Relaxed structures from a DFT study of C2H6 adsorbed on hydroxylated rutile SnO2(110), with 4.7 terminal OH and 4.7 bridging OH per nm²

They can include metastable forms and reference structures, such as a clean host or a free molecule. Learned potentials proposed many of the starting structures, and made any amorphous part.

A slab (C2H30O108Sn48), relaxed in r2SCAN+rVV10 with the first 90 atoms held:
188
Lattice="11.7086 0 0 4.0184 10.9974 0 0 0 36" pbc="T T F"
H 0.828 0.143 5.003
H 3.453 1.976 5.006
H 6.062 3.806 5
H 8.692 5.643 5.003
H 11.317 7.475 5.007
H 13.927 9.304 5.001
O 2.922 1.295 5.444
O 5.537 3.125 5.444
O 8.164 4.962 5.444
O 10.786 6.794 5.445
O 13.402 8.622 5.445
O 4.319 10.459 5.444
H 6.565 1.755 5.693
H 9.187 3.588 5.692
H 11.807 5.422 5.694
H 2.718 7.256 5.695
H 5.341 9.089 5.694
H 7.963 10.921 5.693
O 7.095 1.01 6.107
O 9.716 2.843 6.107
O 12.337 4.676 6.109
O 3.249 6.51 6.108
O 5.871 8.343 6.108
O 8.492 10.176 6.108
O 9.669 0.12 7.24
O 12.29 1.953 7.241
O 3.202 3.786 7.242
O 5.824 5.619 7.24
O 8.445 7.452 7.241
O 11.066 9.284 7.242
Sn 2.659 1.777 7.392
Sn 5.279 3.61 7.392
Sn 7.901 5.443 7.391
Sn 10.522 7.275 7.392
Sn 13.143 9.109 7.392
Sn 4.056 10.942 7.392
Sn 8.5 1.793 7.465
Sn 11.122 3.626 7.466
Sn 2.034 5.459 7.466
Sn 4.655 7.292 7.465
Sn 7.277 9.125 7.465
Sn 9.898 10.958 7.466
O 4.719 1.633 7.638
O 7.339 3.466 7.635
O 9.961 5.299 7.638
O 12.582 7.132 7.638
O 3.494 8.965 7.635
O 6.116 10.798 7.637
O 7.262 0.776 8.745
O 9.883 2.609 8.745
O 12.504 4.442 8.746
O 3.417 6.274 8.745
O 6.038 8.107 8.745
O 8.659 9.94 8.746
O 11.658 0.071 9.449
O 2.571 1.904 9.449
O 5.192 3.738 9.449
O 7.813 5.571 9.449
O 10.434 7.403 9.45
O 13.056 9.236 9.45
Sn 1.314 0.911 10.747
O 5.114 1.058 10.712
Sn 3.936 2.744 10.747
O 7.735 2.891 10.712
Sn 6.556 4.577 10.747
O 10.356 4.724 10.713
Sn 9.178 6.41 10.747
O 12.977 6.557 10.713
Sn 11.799 8.243 10.747
O 3.89 8.39 10.713
Sn 14.42 10.076 10.748
O 6.511 10.223 10.714
Sn 7.173 0.904 10.802
Sn 9.794 2.737 10.802
Sn 12.415 4.57 10.802
Sn 3.328 6.403 10.802
Sn 5.949 8.236 10.802
Sn 8.57 10.069 10.803
O 9.226 0.759 10.857
O 11.847 2.592 10.857
O 2.76 4.425 10.857
O 5.381 6.258 10.858
O 8.002 8.091 10.858
O 10.623 9.924 10.857
O 2.657 1.782 12.054
O 5.278 3.615 12.054
O 7.899 5.448 12.054
O 10.52 7.28 12.055
O 13.141 9.114 12.055
O 4.054 10.947 12.054
O 7.122 0.976 12.848
O 9.744 2.809 12.848
O 12.365 4.642 12.848
O 3.278 6.475 12.848
O 5.899 8.308 12.848
O 8.52 10.141 12.848
O 9.642 0.164 14.044
O 12.263 1.998 14.044
O 3.175 3.83 14.043
O 5.797 5.663 14.044
O 8.418 7.497 14.045
O 11.039 9.329 14.045
Sn 11.694 0.019 14.1
Sn 2.607 1.853 14.1
Sn 5.228 3.686 14.099
Sn 7.85 5.519 14.099
Sn 10.471 7.351 14.101
Sn 13.092 9.184 14.101
Sn 5.845 0.013 14.155
O 4.667 1.699 14.19
Sn 8.466 1.846 14.154
O 7.288 3.532 14.19
Sn 11.087 3.679 14.155
O 9.909 5.364 14.19
Sn 13.709 5.512 14.154
O 12.53 7.197 14.191
Sn 4.621 7.345 14.156
O 3.442 9.03 14.19
Sn 7.242 9.178 14.155
O 6.063 10.863 14.191
O 7.21 0.851 15.452
O 9.832 2.682 15.451
O 12.453 4.517 15.453
O 3.365 6.348 15.453
O 5.987 8.183 15.453
O 8.607 10.015 15.453
O 11.606 0.145 16.156
O 2.52 1.979 16.156
O 5.14 3.812 16.155
O 7.763 5.646 16.155
O 10.385 7.477 16.157
O 13.004 9.31 16.158
O 5.063 1.12 17.266
O 7.685 2.952 17.264
O 10.303 4.785 17.26
O 12.929 6.619 17.272
O 3.839 8.451 17.262
O 6.461 10.284 17.267
Sn 1.281 0.96 17.434
Sn 3.903 2.793 17.436
Sn 6.525 4.626 17.432
Sn 9.145 6.459 17.436
Sn 11.766 8.291 17.439
Sn 14.388 10.124 17.437
Sn 7.124 0.976 17.51
Sn 9.745 2.808 17.508
Sn 12.364 4.643 17.509
Sn 3.28 6.474 17.511
Sn 5.899 8.307 17.51
Sn 8.52 10.141 17.511
O 9.2 0.8 17.662
O 11.821 2.633 17.659
O 2.733 4.466 17.666
O 5.357 6.298 17.658
O 7.976 8.133 17.663
O 10.598 9.965 17.663
O 2.683 1.744 18.792
O 5.314 3.575 18.789
O 7.929 5.408 18.793
O 10.551 7.24 18.795
O 13.172 9.074 18.797
O 4.085 10.907 18.794
H 3.213 1.003 19.213
H 5.845 2.829 19.203
H 8.46 4.662 19.206
H 11.081 6.491 19.206
H 13.702 8.33 19.212
H 4.617 10.159 19.205
O 6.863 1.459 19.459
O 9.487 3.292 19.457
O 12.088 5.118 19.456
O 3.041 6.971 19.459
O 5.632 8.786 19.458
O 8.264 10.627 19.459
H 6.336 0.777 19.9
H 8.961 2.611 19.9
H 11.55 4.438 19.887
H 2.569 6.274 19.936
H 5.086 8.111 19.886
H 7.743 9.945 19.908
H 2.722 3.956 20.492
H 4.45 2.195 21.085
H 4.137 4.691 21.246
C 3.3 4.011 21.416
C 3.787 2.63 21.836
H 2.952 1.939 21.971
H 2.658 4.452 22.181
H 4.341 2.669 22.775

A slab (C2H30O108Sn48), relaxed in r2SCAN+rVV10 with the first 90 atoms held:
188
Lattice="11.7086 0 0 4.0184 10.9974 0 0 0 36" pbc="T T F"
H 0.828 0.143 5.003
H 3.453 1.976 5.006
H 6.062 3.806 5
H 8.692 5.643 5.003
H 11.317 7.475 5.007
H 13.927 9.304 5.001
O 2.922 1.295 5.444
O 5.537 3.125 5.444
O 8.164 4.962 5.444
O 10.786 6.794 5.445
O 13.402 8.622 5.445
O 4.319 10.459 5.444
H 6.565 1.755 5.693
H 9.187 3.588 5.692
H 11.807 5.422 5.694
H 2.718 7.256 5.695
H 5.341 9.089 5.694
H 7.963 10.921 5.693
O 7.095 1.01 6.107
O 9.716 2.843 6.107
O 12.337 4.676 6.109
O 3.249 6.51 6.108
O 5.871 8.343 6.108
O 8.492 10.176 6.108
O 9.669 0.12 7.24
O 12.29 1.953 7.241
O 3.202 3.786 7.242
O 5.824 5.619 7.24
O 8.445 7.452 7.241
O 11.066 9.284 7.242
Sn 2.659 1.777 7.392
Sn 5.279 3.61 7.392
Sn 7.901 5.443 7.391
Sn 10.522 7.275 7.392
Sn 13.143 9.109 7.392
Sn 4.056 10.942 7.392
Sn 8.5 1.793 7.465
Sn 11.122 3.626 7.466
Sn 2.034 5.459 7.466
Sn 4.655 7.292 7.465
Sn 7.277 9.125 7.465
Sn 9.898 10.958 7.466
O 4.719 1.633 7.638
O 7.339 3.466 7.635
O 9.961 5.299 7.638
O 12.582 7.132 7.638
O 3.494 8.965 7.635
O 6.116 10.798 7.637
O 7.262 0.776 8.745
O 9.883 2.609 8.745
O 12.504 4.442 8.746
O 3.417 6.274 8.745
O 6.038 8.107 8.745
O 8.659 9.94 8.746
O 11.658 0.071 9.449
O 2.571 1.904 9.449
O 5.192 3.738 9.449
O 7.813 5.571 9.449
O 10.434 7.403 9.45
O 13.056 9.236 9.45
Sn 1.314 0.911 10.747
O 5.114 1.058 10.712
Sn 3.936 2.744 10.747
O 7.735 2.891 10.712
Sn 6.556 4.577 10.747
O 10.356 4.724 10.713
Sn 9.178 6.41 10.747
O 12.977 6.557 10.713
Sn 11.799 8.243 10.747
O 3.89 8.39 10.713
Sn 14.42 10.076 10.748
O 6.511 10.223 10.714
Sn 7.173 0.904 10.802
Sn 9.794 2.737 10.802
Sn 12.415 4.57 10.802
Sn 3.328 6.403 10.802
Sn 5.949 8.236 10.802
Sn 8.57 10.069 10.803
O 9.226 0.759 10.857
O 11.847 2.592 10.857
O 2.76 4.425 10.857
O 5.381 6.258 10.858
O 8.002 8.091 10.858
O 10.623 9.924 10.857
O 2.657 1.782 12.054
O 5.278 3.615 12.054
O 7.899 5.448 12.054
O 10.52 7.28 12.055
O 13.141 9.114 12.055
O 4.054 10.947 12.054
O 7.122 0.976 12.848
O 9.744 2.809 12.848
O 12.365 4.642 12.848
O 3.278 6.475 12.848
O 5.899 8.308 12.848
O 8.52 10.141 12.848
O 9.641 0.165 14.044
O 12.263 1.998 14.044
O 3.175 3.83 14.043
O 5.797 5.664 14.044
O 8.418 7.497 14.045
O 11.039 9.329 14.045
Sn 11.694 0.02 14.1
Sn 2.607 1.853 14.1
Sn 5.228 3.686 14.099
Sn 7.85 5.519 14.099
Sn 10.471 7.351 14.101
Sn 13.092 9.184 14.101
Sn 5.845 0.013 14.155
O 4.667 1.699 14.19
Sn 8.466 1.846 14.154
O 7.287 3.532 14.19
Sn 11.087 3.679 14.155
O 9.909 5.364 14.19
Sn 13.709 5.512 14.154
O 12.53 7.197 14.191
Sn 4.621 7.345 14.156
O 3.442 9.03 14.19
Sn 7.242 9.178 14.155
O 6.063 10.863 14.19
O 7.21 0.851 15.453
O 9.832 2.682 15.451
O 12.453 4.517 15.453
O 3.365 6.348 15.453
O 5.987 8.183 15.453
O 8.607 10.016 15.453
O 11.606 0.145 16.156
O 2.52 1.979 16.156
O 5.14 3.812 16.155
O 7.763 5.646 16.155
O 10.385 7.477 16.157
O 13.004 9.31 16.158
O 5.063 1.12 17.266
O 7.685 2.952 17.265
O 10.303 4.785 17.26
O 12.929 6.619 17.272
O 3.839 8.451 17.261
O 6.461 10.285 17.267
Sn 1.281 0.96 17.434
Sn 3.903 2.793 17.436
Sn 6.526 4.626 17.432
Sn 9.145 6.459 17.436
Sn 11.766 8.291 17.439
Sn 14.387 10.124 17.437
Sn 7.123 0.976 17.51
Sn 9.745 2.808 17.508
Sn 12.364 4.643 17.509
Sn 3.28 6.474 17.511
Sn 5.899 8.307 17.51
Sn 8.52 10.141 17.511
O 9.2 0.8 17.662
O 11.821 2.633 17.659
O 2.733 4.467 17.666
O 5.357 6.298 17.658
O 7.976 8.133 17.663
O 10.598 9.965 17.663
O 2.684 1.744 18.792
O 5.314 3.575 18.789
O 7.929 5.408 18.793
O 10.551 7.24 18.795
O 13.172 9.074 18.796
O 4.085 10.907 18.794
H 3.213 1.003 19.214
H 5.845 2.829 19.203
H 8.46 4.662 19.206
H 11.081 6.491 19.206
H 13.702 8.33 19.212
H 4.617 10.159 19.205
O 6.862 1.459 19.459
O 9.487 3.292 19.457
O 12.088 5.117 19.456
O 3.042 6.972 19.459
O 5.631 8.786 19.458
O 8.265 10.627 19.459
H 6.334 0.778 19.899
H 8.961 2.611 19.9
H 11.548 4.438 19.887
H 2.571 6.274 19.936
H 5.084 8.111 19.885
H 7.744 9.946 19.908
H 2.725 3.963 20.491
H 4.451 2.202 21.09
H 4.146 4.699 21.233
C 3.308 4.023 21.413
C 3.792 2.644 21.84
H 2.956 1.956 21.983
H 2.67 4.472 22.177
H 4.35 2.688 22.777

A slab (C2H30O108Sn48), relaxed in r2SCAN+rVV10 with the first 90 atoms held:
188
Lattice="11.7086 0 0 4.0184 10.9974 0 0 0 36" pbc="T T F"
H 0.828 0.143 5.003
H 3.453 1.976 5.006
H 6.062 3.806 5
H 8.692 5.643 5.003
H 11.317 7.475 5.007
H 13.927 9.304 5.001
O 2.922 1.295 5.444
O 5.537 3.125 5.444
O 8.164 4.962 5.444
O 10.786 6.794 5.445
O 13.402 8.622 5.445
O 4.319 10.459 5.444
H 6.565 1.755 5.693
H 9.187 3.588 5.692
H 11.807 5.422 5.694
H 2.718 7.256 5.695
H 5.341 9.089 5.694
H 7.963 10.921 5.693
O 7.095 1.01 6.107
O 9.716 2.843 6.107
O 12.337 4.676 6.109
O 3.249 6.51 6.108
O 5.871 8.343 6.108
O 8.492 10.176 6.108
O 9.669 0.12 7.24
O 12.29 1.953 7.241
O 3.202 3.786 7.242
O 5.824 5.619 7.24
O 8.445 7.452 7.241
O 11.066 9.284 7.242
Sn 2.659 1.777 7.392
Sn 5.279 3.61 7.392
Sn 7.901 5.443 7.391
Sn 10.522 7.275 7.392
Sn 13.143 9.109 7.392
Sn 4.056 10.942 7.392
Sn 8.5 1.793 7.465
Sn 11.122 3.626 7.466
Sn 2.034 5.459 7.466
Sn 4.655 7.292 7.465
Sn 7.277 9.125 7.465
Sn 9.898 10.958 7.466
O 4.719 1.633 7.638
O 7.339 3.466 7.635
O 9.961 5.299 7.638
O 12.582 7.132 7.638
O 3.494 8.965 7.635
O 6.116 10.798 7.637
O 7.262 0.776 8.745
O 9.883 2.609 8.745
O 12.504 4.442 8.746
O 3.417 6.274 8.745
O 6.038 8.107 8.745
O 8.659 9.94 8.746
O 11.658 0.071 9.449
O 2.571 1.904 9.449
O 5.192 3.738 9.449
O 7.813 5.571 9.449
O 10.434 7.403 9.45
O 13.056 9.236 9.45
Sn 1.314 0.911 10.747
O 5.114 1.058 10.712
Sn 3.936 2.744 10.747
O 7.735 2.891 10.712
Sn 6.556 4.577 10.747
O 10.356 4.724 10.713
Sn 9.178 6.41 10.747
O 12.977 6.557 10.713
Sn 11.799 8.243 10.747
O 3.89 8.39 10.713
Sn 14.42 10.076 10.748
O 6.511 10.223 10.714
Sn 7.173 0.904 10.802
Sn 9.794 2.737 10.802
Sn 12.415 4.57 10.802
Sn 3.328 6.403 10.802
Sn 5.949 8.236 10.802
Sn 8.57 10.069 10.803
O 9.226 0.759 10.857
O 11.847 2.592 10.857
O 2.76 4.425 10.857
O 5.381 6.258 10.858
O 8.002 8.091 10.858
O 10.623 9.924 10.857
O 2.657 1.782 12.054
O 5.278 3.615 12.054
O 7.899 5.448 12.054
O 10.52 7.28 12.055
O 13.141 9.114 12.055
O 4.054 10.947 12.054
O 7.123 0.976 12.848
O 9.744 2.809 12.848
O 12.365 4.642 12.848
O 3.278 6.475 12.848
O 5.899 8.308 12.848
O 8.52 10.141 12.849
O 9.642 0.165 14.044
O 12.263 1.998 14.044
O 3.175 3.831 14.044
O 5.796 5.664 14.044
O 8.417 7.497 14.045
O 11.039 9.33 14.044
Sn 11.695 0.02 14.1
Sn 2.607 1.853 14.1
Sn 5.228 3.686 14.101
Sn 7.849 5.519 14.1
Sn 10.47 7.352 14.1
Sn 13.092 9.185 14.1
Sn 5.845 0.013 14.155
O 4.666 1.699 14.19
Sn 8.466 1.846 14.155
O 7.287 3.532 14.19
Sn 11.087 3.679 14.154
O 9.908 5.365 14.191
Sn 13.708 5.512 14.155
O 12.53 7.198 14.191
Sn 4.621 7.345 14.155
O 3.442 9.031 14.19
Sn 7.242 9.178 14.155
O 6.064 10.864 14.19
O 7.21 0.851 15.453
O 9.832 2.684 15.452
O 12.453 4.517 15.452
O 3.365 6.35 15.453
O 5.987 8.182 15.453
O 8.608 10.016 15.454
O 11.608 0.147 16.156
O 2.52 1.98 16.157
O 5.14 3.812 16.157
O 7.76 5.645 16.156
O 10.382 7.48 16.155
O 13.004 9.311 16.155
O 5.064 1.121 17.268
O 7.684 2.954 17.264
O 10.306 4.786 17.264
O 12.926 6.619 17.267
O 3.839 8.453 17.264
O 6.46 10.286 17.264
Sn 1.282 0.961 17.437
Sn 3.902 2.794 17.438
Sn 6.523 4.627 17.437
Sn 9.144 6.459 17.433
Sn 11.766 8.291 17.434
Sn 14.388 10.126 17.433
Sn 7.124 0.978 17.511
Sn 9.744 2.81 17.509
Sn 12.366 4.642 17.51
Sn 3.278 6.477 17.511
Sn 5.899 8.309 17.51
Sn 8.52 10.142 17.512
O 9.201 0.802 17.659
O 11.821 2.634 17.661
O 2.734 4.468 17.663
O 5.355 6.3 17.662
O 7.976 8.133 17.663
O 10.598 9.966 17.664
O 2.686 1.745 18.795
O 5.309 3.576 18.796
O 7.93 5.409 18.794
O 10.55 7.237 18.788
O 13.172 9.079 18.79
O 4.084 10.908 18.794
H 3.216 0.997 19.207
H 5.84 2.83 19.209
H 8.461 4.663 19.206
H 11.079 6.489 19.2
H 13.698 8.336 19.214
H 4.614 10.162 19.206
O 6.873 1.465 19.459
O 9.484 3.293 19.457
O 12.103 5.125 19.458
O 3.019 6.965 19.458
O 5.638 8.79 19.459
O 8.252 10.63 19.457
H 6.368 0.779 19.918
H 8.952 2.614 19.896
H 11.573 4.446 19.899
H 2.497 6.285 19.907
H 5.104 8.112 19.897
H 7.732 9.946 19.902
H 10.978 9.583 20.421
H 12.146 7.465 21.175
C 10.87 9.205 21.439
H 9.936 8.641 21.473
C 12.059 8.338 21.827
H 12.996 8.894 21.757
H 10.767 10.062 22.108
H 11.967 7.969 22.851

A slab (C2H30O108Sn48), relaxed in r2SCAN+rVV10 with the first 90 atoms held:
188
Lattice="11.7086 0 0 4.0184 10.9974 0 0 0 36" pbc="T T F"
H 0.828 0.143 5.003
H 3.453 1.976 5.006
H 6.062 3.806 5
H 8.692 5.643 5.003
H 11.317 7.475 5.007
H 13.927 9.304 5.001
O 2.922 1.295 5.444
O 5.537 3.125 5.444
O 8.164 4.962 5.444
O 10.786 6.794 5.445
O 13.402 8.622 5.445
O 4.319 10.459 5.444
H 6.565 1.755 5.693
H 9.187 3.588 5.692
H 11.807 5.422 5.694
H 2.718 7.256 5.695
H 5.341 9.089 5.694
H 7.963 10.921 5.693
O 7.095 1.01 6.107
O 9.716 2.843 6.107
O 12.337 4.676 6.109
O 3.249 6.51 6.108
O 5.871 8.343 6.108
O 8.492 10.176 6.108
O 9.669 0.12 7.24
O 12.29 1.953 7.241
O 3.202 3.786 7.242
O 5.824 5.619 7.24
O 8.445 7.452 7.241
O 11.066 9.284 7.242
Sn 2.659 1.777 7.392
Sn 5.279 3.61 7.392
Sn 7.901 5.443 7.391
Sn 10.522 7.275 7.392
Sn 13.143 9.109 7.392
Sn 4.056 10.942 7.392
Sn 8.5 1.793 7.465
Sn 11.122 3.626 7.466
Sn 2.034 5.459 7.466
Sn 4.655 7.292 7.465
Sn 7.277 9.125 7.465
Sn 9.898 10.958 7.466
O 4.719 1.633 7.638
O 7.339 3.466 7.635
O 9.961 5.299 7.638
O 12.582 7.132 7.638
O 3.494 8.965 7.635
O 6.116 10.798 7.637
O 7.262 0.776 8.745
O 9.883 2.609 8.745
O 12.504 4.442 8.746
O 3.417 6.274 8.745
O 6.038 8.107 8.745
O 8.659 9.94 8.746
O 11.658 0.071 9.449
O 2.571 1.904 9.449
O 5.192 3.738 9.449
O 7.813 5.571 9.449
O 10.434 7.403 9.45
O 13.056 9.236 9.45
Sn 1.314 0.911 10.747
O 5.114 1.058 10.712
Sn 3.936 2.744 10.747
O 7.735 2.891 10.712
Sn 6.556 4.577 10.747
O 10.356 4.724 10.713
Sn 9.178 6.41 10.747
O 12.977 6.557 10.713
Sn 11.799 8.243 10.747
O 3.89 8.39 10.713
Sn 14.42 10.076 10.748
O 6.511 10.223 10.714
Sn 7.173 0.904 10.802
Sn 9.794 2.737 10.802
Sn 12.415 4.57 10.802
Sn 3.328 6.403 10.802
Sn 5.949 8.236 10.802
Sn 8.57 10.069 10.803
O 9.226 0.759 10.857
O 11.847 2.592 10.857
O 2.76 4.425 10.857
O 5.381 6.258 10.858
O 8.002 8.091 10.858
O 10.623 9.924 10.857
O 2.657 1.782 12.054
O 5.278 3.615 12.054
O 7.899 5.448 12.054
O 10.52 7.28 12.055
O 13.141 9.114 12.055
O 4.054 10.947 12.054
O 7.123 0.976 12.848
O 9.744 2.809 12.848
O 12.365 4.642 12.848
O 3.277 6.475 12.848
O 5.899 8.308 12.848
O 8.52 10.141 12.848
O 9.642 0.165 14.044
O 12.263 1.998 14.043
O 3.176 3.831 14.044
O 5.797 5.664 14.044
O 8.418 7.497 14.045
O 11.039 9.329 14.045
Sn 11.695 0.02 14.099
Sn 2.607 1.853 14.099
Sn 5.229 3.686 14.1
Sn 7.85 5.519 14.1
Sn 10.471 7.351 14.101
Sn 13.092 9.184 14.1
Sn 5.845 0.013 14.156
O 4.667 1.699 14.19
Sn 8.466 1.846 14.155
O 7.288 3.532 14.19
Sn 11.087 3.679 14.155
O 9.909 5.364 14.191
Sn 13.708 5.512 14.155
O 12.53 7.197 14.191
Sn 4.621 7.345 14.154
O 3.442 9.03 14.19
Sn 7.242 9.178 14.155
O 6.064 10.863 14.19
O 7.211 0.85 15.453
O 9.832 2.684 15.453
O 12.453 4.516 15.453
O 3.366 6.349 15.452
O 5.987 8.183 15.453
O 8.607 10.015 15.453
O 11.607 0.146 16.155
O 2.519 1.979 16.154
O 5.142 3.813 16.155
O 7.763 5.645 16.157
O 10.382 7.477 16.157
O 13.003 9.31 16.156
O 5.064 1.12 17.263
O 7.684 2.953 17.265
O 10.307 4.786 17.268
O 12.927 6.619 17.264
O 3.839 8.451 17.265
O 6.461 10.284 17.268
Sn 1.282 0.959 17.433
Sn 3.904 2.793 17.433
Sn 6.524 4.626 17.437
Sn 9.145 6.459 17.438
Sn 11.766 8.292 17.437
Sn 14.386 10.124 17.434
Sn 7.123 0.976 17.51
Sn 9.744 2.81 17.511
Sn 12.366 4.643 17.51
Sn 3.278 6.475 17.509
Sn 5.899 8.307 17.51
Sn 8.521 10.141 17.511
O 9.201 0.801 17.663
O 11.822 2.633 17.663
O 2.735 4.467 17.659
O 5.355 6.3 17.662
O 7.976 8.133 17.664
O 10.598 9.965 17.662
O 2.688 1.746 18.788
O 5.308 3.575 18.794
O 7.93 5.408 18.795
O 10.551 7.241 18.796
O 13.172 9.074 18.794
O 4.084 10.903 18.79
H 3.214 1.003 19.212
H 5.839 2.828 19.206
H 8.46 4.661 19.207
H 11.082 6.496 19.209
H 13.703 8.328 19.206
H 4.614 10.156 19.202
O 6.86 1.457 19.458
O 9.48 3.297 19.457
O 12.117 5.132 19.459
O 3.016 6.956 19.457
O 5.636 8.791 19.459
O 8.265 10.631 19.459
H 6.326 0.777 19.895
H 8.961 2.613 19.904
H 11.613 4.445 19.919
H 2.481 6.277 19.893
H 5.108 8.111 19.9
H 7.741 9.953 19.909
H 12.239 2.278 20.417
H 1.633 0.135 21.183
C 12.143 1.929 21.446
H 11.187 1.407 21.521
H 2.552 1.538 21.728
C 1.596 1.02 21.824
H 12.097 2.805 22.097
H 1.51 0.67 22.854
